According to r2SCAN+rVV10, Si<sub>0.5</sub>Ge<sub>0.5</sub>(100)-(2×1) with one H on each dimer atom, after exchanging 6.5 H per nm² for F (1.23 nm² surface cell) (remark: a rebuilt layer, which a real surface needn't reach; one random arrangement of the alloy) has a number of broken back bonds in the cell of 6.

According to r2SCAN+rVV10, Si(111), each top Si atom capped by one H, after adsorption of 3.5 H nm⁻² (1.15 nm² surface cell) (remark: a rebuilt layer, which a real surface needn't reach) has a number of broken back bonds in the cell of 2.

At the r2SCAN+rVV10 level, hydroxylated rutile SnO2(110), with 4.7 terminal OH and 4.7 bridging OH per nm², after adsorbing 4.7 HCl per nm² (1.29 nm² cell) (remark: sensitive to the slab's thickness) shows a number of broken back bonds in the cell of 0.0.

According to r2SCAN+rVV10, initially unpassivated aluminum (100) surface with hydrogen adsorbed to an areal density of 25.1 atoms/nm² (1.27 nm² surface cell) (remark: a rebuilt layer, which a real surface needn't reach) has a number of broken back bonds in the cell of 22.